When ZrRu₂N₃ (I4/mmm, tetragonal) is calculated with DFT (PBE), the largest local spin magnetic moment μ_spin is 0.430 μ_B. We ran MACE-MPA-0 (machine-learned potential) on ordered Ga₁.₅Al₀.₅NAs (Cmm2, orthorhombic) (+1% (001) biaxial strain) (remark: doubtful: it relaxed to a cell whose proportions differ from the given one's by over 8%) and found that its strain energy is 0.842 meV per atom and its half-trace of the in-plane stress tensor (compression negative) is 0.803 GPa. We ran DFT (PBEsol) on TiSiC2 (R3m) and found that its volume per atom is 11.6 Å^3/atom. When beta-Ga₂O₃ (C2/m, monoclinic) (+3% uniaxial deformation along [010]) is calculated with HSE06@PBE, the calculated electronic band gap is 3.85 eV. In experiments on unstrained Ga2O3 (C2/m), the band gap is 4.8 eV (approximate). When Ga₃PAs₂ (P3m1, trigonal) (+0.5% (0001) biaxial strain) is calculated with PET-MAD-S 1.6 (machine-learned potential), the volume per atom is 22.1 Å^3/atom. We ran PET-OMat-S (machine-learned potential) on CoNiAl2 (P21) (-2% uniaxial strain along [100]) and found that its volume per atom is 12.1 Å^3/atom. We ran SevenNet-l3i5 (machine-learned potential) on CoFe2O4 (Fd-3m) (at 5 GPa) and found that its volume per atom is 10.3 Å^3/atom. We ran r2SCAN meta-GGA on CuCo2S4 (Fd-3m) (remark: without LO-TO splitting) and found that its top zone-centre optical mode is 411 cm^-1. When Mn₄FeNiB₄ (C2/m, monoclinic) is calculated with WC, the DOS within ~0.2 eV of EF is 0.918 states/eV per atom, the spin polarisation of the electronic states near the Fermi level is 11.67 % and the largest local spin magnetic moment μ_spin is 1.600 μ_B. We ran rev-vdW-DF2 on SrFI (P4/nmm) and found that its electron band mass is 0.30 m0. When PtPdSi2 (Cc) is calculated with r2SCAN meta-GGA, the calculated electronic band gap is 0.00 eV. When diamond-cubic Ge is calculated with PET-OMAD-S (machine-learned potential), the compression modulus is 64 GPa. Experimentally, it has a bulk modulus of 77.8 GPa (single crystal, 298 K, from single-crystal stiffnesses). When HfSnO4 (P-4m2) is calculated with DFT (PBE), the calculated smallest direct gap is 2.021 eV. We ran DFT (PBEsol) on CaZnO₂ (R-3m, rhombohedral) (R-3m ordered phase, 25% dissimilar pairs) and found that its calculated electronic band gap is 2.25 eV. We ran DFT (PBEsol) on ZrNb2CN2 (I4/mmm) (+3% biaxial strain in the (110) plane) and found that its DOS within ~0.2 eV of EF is 0.427 states/eV per atom, its strain energy is 38.85 meV per atom and its half-trace of the in-plane stress tensor (compression negative) is 17.18 GPa. We ran r2SCAN meta-GGA on ordered CsTlBr₁.₅Cl₁.₅ (Fmm2, orthorhombic) (+1.6% uniaxial deformation along [010]) and found that its d_max from Cl to its first coordination shell is 2.973 Å and its average lateral strain is -0.271 %.